compound, symmetry, case, theory, remark, calculated E_g [eV], measured
HgZn4S5, I-4, +0.8% biaxial strain in the (001) plane, HSE06 hybrid DFT, -, 2.5, -
tetragonal Li2CdI4, "P-42m, No. 111", -, DD-RSH-CAM, -, 4.9, -
trigonal GaAl5P5Sb, "P3m1, No. 156", -, optB88-vdW, doubtful: the gap is so narrow that the bands may be crossed or inverted, 0.1, -
NiAs-type scandium monotelluride, -, "under biaxial strain of +2% in the (11-20) plane, other dimensions fixed", HSE06 hybrid DFT, -, 0.0, -
AlHCl, I4/mmm, -, mBJ, -, 2.9, -
HfSiO4, I41/amd, -2% uniaxial strain along [110], HSE06 hybrid DFT, -, 7.2, unstrained HfSiO4 (amorphous): band gap 6.0 eV
tetragonal Y2NiIn, "P4/mmm, No. 123", -, DFT-LDA, -, 0.0, -
monoclinic KNaTl2I4, "P2/m, No. 10", -1.5% strain applied along the [100] axis, DFT (PBEsol), -, 2.6, -
tetragonal In2Al2AsBi3, "P-4m2, No. 115", constrained to the In2Al2AsSb3 lattice, PBE0, "doubtful: the run may have ended in a false, metastable or unconverged electronic or spin state", 0.0, -
AgCuAl2S4, I-42m, -, mTASK, -, 3.1, -
tetragonal Ti2CoAl8, "P4/mmm, No. 123", -, DFT-LDA, -, 0.0, -
cubic Pb2AlTaO6, "Fm-3m, No. 225", -, r2SCAN+rVV10, -, 3.2, -
TaW3, Immm, +1% biaxial strain in the (001) plane, r2SCAN meta-GGA, -, 0.0, -
tetragonal ordered Sc0.5Al0.5N, "P4/nmm, No. 129", under 3 GPa, WC, -, 0.2, -
hexagonal Ta3In3Al2, "P-62m, No. 189", -, MN12-SX, -, 0.0, -
NbV2Mo, F-43m, -, DFT-LDA, -, 0.0, -